First-principles data

- gaseous Pt(CH3CH2O)F5: r²SCAN-D4//ωB97X-D3(BJ) (remark: the singlet is spin-contaminated, so the true gap may be twice this; strong spin-orbit coupling is left out) singlet–triplet splitting E(S) − E(T) 7.9 kJ mol⁻¹
- gaseous RuH(OH)Cl4: ωB97M-V//ωB97X-V (remark: the singlet is spin-contaminated, so the true gap may be twice this; a structure keeps a stray imaginary mode; spin-contaminated; a species has a lower, rearranged form) singlet–triplet splitting E(S) − E(T) 18.3 kJ mol⁻¹